{"compound": "intermetallic NbAl3", "space_group": "#139", "system": "He interstitial migration, He adjacent to 3 Al and 1 Nb at the highest saddle for diffusion parallel to the (001) plane", "method": "r²SCAN", "vibrational energy ħω of He in the fixed host (lower of two modes across the path) [meV]": 56, "vibrational energy ħω of He in the fixed host (higher of two modes across the path) [meV]": 63}
{"compound": "intermetallic Ru2Al3", "space_group": "#139", "system": "V_Ru–He complex, He coordination: 9 Al + 5 Ru", "method": "r²SCAN", "vibrational energy ħω of He in the fixed host (lowest of three modes) [meV]": 48, "vibrational energy ħω of He in the fixed host (middle of three modes) [meV]": 61, "vibrational energy ħω of He in the fixed host (highest of three modes) [meV]": 61}